Simulation summary

crystal, space group, case, method, remark, result
Si3Sb4, "P63/m, hexagonal", -, DFT (LDA), doubtful, density of states within about 0.4 eV of the Fermi level 0.337 states/eV per atom
In6PAs5, "C222, orthorhombic", -, GFN1-xTB (tight binding), -, lowest optical phonon at the zone centre (negative if imaginary) 13.10 cm⁻¹
GaIn3Se2S2, "R3m, rhombohedral", +3% uniaxial strain along [11-20], PET-OMat-S+D3(BJ) (machine-learned potential), -, lowest optical phonon at the zone centre (negative if imaginary) 19.56 cm⁻¹
TiTlLiF6, "P312, trigonal", -, DFT (r2SCAN), -, hole mass (harmonic mean over directions) 1.304 m_e